First-principles data

## Dy2Ru2O7 (Fd-3m), at 300 K
r2SCAN results
frequency at 50% cumulative lattice thermal conductivity: 51 1/cm
frequency at 90% cumulative lattice thermal conductivity: 184 1/cm

## BeSnP2 (I-42d), electrons
r2SCAN with spin–orbit coupling results
thermopower at 600 K for a doping level of 1e+18 cm⁻³: -554 μV K⁻¹
thermopower at 600 K for a doping level of 1e+19 cm⁻³: -357 μV K⁻¹
thermopower at 600 K for a doping level of 1e+20 cm⁻³: -176 μV K⁻¹
thermopower at 600 K for a doping level of 1e+21 cm⁻³: -81 μV K⁻¹